Simulation summary

r2SCAN+rVV10 gives the etch step *InF4 + *O + HF(g) + HF(g) → *InF4-F + *O-H + HF(g) (HF splitting its H-F bond over InF4 and O, with a second HF as the proton's relay) on fluorinated bixbyite In2O3(111) with 10.1 F/nm² (1.78 nm² surface cell) (remark: the saddle covers only a later part of the step; the saddle may be that of another motion; the surface has many forms, and lower ones may exist) an interatomic In-F distance in the activated complex (bond made by the reaction) of 2.04 Å, an interatomic F-H distance in the activated complex (bond made by the reaction) of 1.02 Å, an interatomic O-H distance in the activated complex (bond made by the reaction) of 0.97 Å, a F-H distance at the transition state, a bond that the reaction breaks, shorter of two of 1.35 Å, a F-H interatomic distance at the saddle point, longer of two bonds the reaction breaks of 1.77 Å and a lower bound on the imaginary-mode wavenumber of the transition state of 57 cm⁻¹.